DFT results

low-cristobalite SiO2 (101) facet terminated by single silanols at 4.9/nm², C atom (in a molecule with no bond to the surface; bonded to H, 2 C and Hf; one of 5 alike) of intact adsorbed HfCp(NMe2)3, coverage 0.61 per nm² by HSE06 ΔSCF on r²SCAN+rVV10 geometries (remark: its lab check passed, but had no case like this) → C 1s binding energy (referenced to the vacuum level of the adsorbate-free surface, calibrated to one measured line) 290.40 eV